[DFT (PBEsol)] GaMn₂S₈V₃ (space group R-3m) (remark: not the ground state): bulk modulus B = 70 GPa
[MACE-MPA-0 (machine-learned potential)] VMo5Ge2 (space group P-4m2): bulk modulus B = 244 GPa
[MACE-MPA-0 (machine-learned potential)] BaCrF₆ (space group Fm-3m): bulk modulus B = 39 GPa
[PET-OMat-S (machine-learned potential)] AuPdSn₆ (space group R-3): bulk modulus B = 57 GPa
[LC-ωPBE] BaCrLi₂O₄ (space group I-42m), with the lattice vectors of Li₂SrCrO₄: bulk modulus B = 132 GPa
[DFT (r2SCAN)] Ni₂Ru₃Sc₆ (space group Immm): bulk modulus B = 119 GPa
[DFT (PBEsol)] AlAu₂GaTi₂ (space group P-4m2): bulk modulus B = 131 GPa
[DFT (r2SCAN)] Hf8Si (space group I4/mmm): bulk modulus B = 110 GPa
[MACE-MPA-0 (machine-learned potential)] V8Nb (space group I4/mmm): bulk modulus B = 168 GPa
[hybrid DFT (HSE06)] BaPb₂Te₃ (space group P-3m1): bulk modulus B = 38 GPa
[DFT (r2SCAN)] Ag₃Al (space group Pm-3m): bulk modulus B = 110 GPa
[PET-OMat-S (machine-learned potential)] SrEu2Al6Ge6 (space group P-31m): bulk modulus B = 56 GPa